DFT results

When an I atom (bonded to In; accepting 2 H bonds from O; one of 3 alike) of intact adsorbed InI3 on hydroxylated α-Al₂O₃(0001) slab carrying 15.3 bridging OH groups per square nanometer of surface (coverage 0.73 × 10¹⁴ cm⁻²) is calculated with PBEsol ΔSCF on r2SCAN+rVV10 geometries (remark: its lab check passed, but had no case like this), the I 3d5/2 core ionization energy (relative to the vacuum level of the surface with no adsorbate, calibrated using one experimental peak) is 623.34 eV.

When polar orthorhombic (Pca21) HfO2 with C on 3.12% of the anion sites and compensating vacancies on 3.12% of the O sites (stress-free, Hf32C2O60 cell) is calculated with DFT-r2SCAN (remark: not checked against measurements), the calculated band gap (counting any defect levels) is 1.22 eV.

We ran DFT-r2SCAN on Ni on the Ti site at the (113) twin boundary in C54 TiSi₂ (substituting on the most open Ti site, one solute atom per 0.72 nm², with a the shortest axis and c the longest) (remark: not checked against measurements) and found that its solute segregation energy, referenced to a substitutional site in bulk TiSi₂ (negative values favour segregation) is -1.04 eV.

When the reaction Cl(g) → Cl(surface) on initially unpassivated In₀.₅Ga₀.₅As(110) with chlorine adsorbed to an areal density of 5.5 atoms/nm² (1.46 nm² slab cell) is calculated with rev-vdW-DF2//r2SCAN+rVV10 (remark: r2SCAN+rVV10 missed its lab check on metals; a rebuilt layer, which a real surface needn't reach; the alloy is an ordered stand-in), the avg. reaction energy, zero to current coverage is -3.18 eV.

When H* on Si-terminated Mo₃Si(110) with F preadsorbed at a coverage of 8.9 nm⁻² (slab cell with a surface area of 1.35 nm²) is calculated with RPBE//rev-vdW-DF2 (remark: the same calculation in rev-vdW-DF2 missed its lab check on clean surfaces; the surface itself rearranges), the ΔE_f (vs. H₂(g)) is -0.13 eV and the E_ads − E_ads(clean surface), positive if weaker is -0.20 eV.

We ran r2SCAN on r2SCAN+rVV10 geometries on a C atom (in C2H5; bonded to 3 H and C) of reacted GaEt3 (split into C4H10Ga (on Al) and C2H5 (on Al)) on pristine aluminum (111) substrate (coverage 0.91 × 10¹⁴ cm⁻²) (remark: other products may be lower) and found that its ground-state Bader charge of C is -0.01 e, its Bader charge on core-ionised C, counting the hole's positive charge is -1.12 e and its gain in QTAIM electron population of the adsorbate due to the core hole (exaggerates the charge transfer) is 0.52.

We ran DFT-r2SCAN on an O atom (bonded to 4 Zn; 3.06 Å from the defect) at an O vacancy with one H 4.0 Å away (charge -1; as H on metal; the missing O was bonded to 4 Zn; the metals nearest to the vacant site are In at 1.9 Å, Zn at 2.0 Å, Zn at 2.0 Å, Zn at 2.0 Å and In at 3.2 Å) in amorphous In-Zn oxide (In:Zn = 1:5) (remark: not checked against measurements; a learned potential made the glass; it may ionize in a larger cell; metals trap two of the electrons, and in HSE06 such forms are almost never as stable as charge +1; without the cell's charged background, about 0.2 eV higher per unit of positive charge; with the core hole its sign may differ) and found that its O 1s binding energy shift in the initial-state approximation, relative to the O mean in the pristine film is 0.04 eV and its defect-induced initial-state shift in the O 1s binding energy of the same atom is 0.04 eV.

We ran rev-vdW-DF2 on an ordered monolayer of the amine C18H39N (R-NH2 → RNH2*, R = octadecyl) on unmodified AlN (10-10) surface (3.24 × 10¹⁴ molecules/cm², 1 per cell) (remark: this kind of calculation missed its lab check; such tilts were far too large; protons moved, so the layer isn't quite the equation's product) and found that its θ_tilt of the chains (vs surface normal) is 54 degrees.

When the gas-phase reaction RhCl₂F + HF → RhClF₂ + HCl is calculated with ωB97M-V//ωB97X-D3(BJ) (remark: this method missed its lab check on transition metals' reaction enthalpies), the reaction enthalpy ΔH_r (298 K) is 48.9 kJ mol⁻¹, the ΔG of reaction at 100 °C and 1 bar is 50.5 kJ mol⁻¹, the ΔG of reaction at 200 °C and 1 bar is 50.9 kJ mol⁻¹, the ΔG of reaction at 300 °C and 1 bar is 51.2 kJ mol⁻¹ and the ΔG of reaction at 400 °C and 1 bar is 51.6 kJ mol⁻¹.

We ran RPBE on P at the W(001)/TiN(001) coincidence interface (area per solute 0.80 nm², supercell with 8:9 surface cells, rotation angle 45°, in-plane strains in TiN of -0.2% and -0.2%) (remark: the same calculation in r2SCAN missed its lab check; an idealized interface, with no sites tried inside the TiN) and found that its Rice-Wang strengthening energy per solute atom (positive = strengthening, negative = embrittling), solute remaining on the W surface is -1.63 eV.

When intact adsorbed GaMe3 on bare anatase TiO2(101) (coverage 0.86 per nm²) is calculated with r2SCAN on r2SCAN+rVV10 geometries, the E_vac(with adsorbate) − E_vac(without adsorbate) is 0.11 eV.

When a single interstitial W atom in a-Si₃N₄ (total cell charge 0, mean over cells of the lowest-energy site) is calculated with DFT-r2SCAN (remark: a learned potential made the glass; the guest binds to a flaw of the glass in some cells), the Bader charge on the W atom is 1.09 e and the net spin moment is 1 μB.

When interstitial O near the interface of SiO₂ on the polar faces of Al₀.₂₅Ga₀.₇₅N (5.1 Å into the Al0.25Ga0.75N from interface 2, the N face, (000-1), of Al0.25Ga0.75N against SiO2, bonded to 2 Al + 2 Ga at charge +2, bonded to 3 Al at charge -2, Fermi level at the VBM of Al0.25Ga0.75N, against O2 molecules) is calculated with DFT-r2SCAN (remark: one site in one model; includes a wider rearrangement of the stack; the defect moves or rebonds away from this site; not checked against measurements), the formation energy of the defect with charge q = +2 is -1.00 eV and the formation energy of the defect with charge q = +1 is -0.34 eV.

When the reaction SiH3N(C(CH3)(NCH(CH3)2))(CH(CH3)2)* → SiH2N(C(CH3)(NCH(CH3)2))(CH(CH3)2)* + H* on Co(0001) is calculated with harmonic transition-state theory on rev-vdW-DF2 (remark: this method missed its lab check on barriers; a lower, chelated state may have been missed; the path may rise further; it probably has a faster way to split; only an estimate, as no saddle converged; further bonds break past the saddle), the lg(k_fwd/s⁻¹) at 200 °C is 10.4, the lg(k_fwd/s⁻¹) at 300 °C is 10.6 and the lg(k_fwd/s⁻¹) at 400 °C is 10.7.

We ran r2SCAN+rVV10 on a substrate-free HfO₂ film with a thickness of 8 cation layers, cut parallel to the (011) plane of the polar Pca21 crystal (bulk P along [001], NH-substituted surfaces (3 O replaced per 37 Å² on each)) (remark: not checked against measurements; includes the effect of the field from its faces' net charge; the bare film is only metastable; it may have no barrier to the lower form; only metastable) and found that its substitution energy relative to the clean slab, per O replaced by NH, with NH₃ as reactant and H₂O as by-product (negative if exothermic) is 0.958 eV.

When an O atom (neighbours Ga at 1.82 Å (which has 4 O), Ga at 1.85 Å (4 O), In at 2.17 Å (5 O)) in amorphous In-Ga-Zn-O (In:Ga:Zn = 3:1:2) (melt-quench model no. 5, without defects, 1 eV smearing, energy calibration from the experimental ZnO peak position) is calculated with LAK with a full core hole on r2SCAN geometries (remark: such values missed their lab check; a learned potential made the glass), the O K-edge XANES onset energy at σ = 0.25 Mb is 532.58 eV, the O K-edge XAS intensity-weighted average energy (IWAE, 528–548 eV) is 538.58 eV, the 1st peak energy in O K-XANES (of 2 peaks) is 536.1 eV and the photon energy of O K-edge absorption peak 2 of 2 is 544.9 eV.